First-principles data

Fe3Pt4Ni5 in P-4m2, neutral Ni-on-Fe antisite (next to 6 Ni and 6 Pt), 48-atom cell, from the pure elements
functional: PET-OMat-S (machine-learned potential)
ΔEf: 0.40 eV